Within PBEsol+SOC, PbMg2CdTeSSe2 (P1) (remark: doubtful: it includes the strain energy of another functional's geometry) is found to have an energy of mixing from PbCd3TeSSe2 and PbMg3TeSSe2 in the Cm structure of 1.263 meV/atom.